Computed values

When atomic site-swapping disorder in Ru2Al3 in I4/mmm (long-range order parameter S = 0.90, with 1 fully ordered and 0 fully disordered) is calculated with PBEsol, the smallest nearest-neighbour separation between ruthenium atoms is 2.56 Å, the minimum interatomic distance r_min for Ru-Al pairs is 2.36 Å and the smallest nearest-neighbour separation between aluminum atoms is 2.58 Å.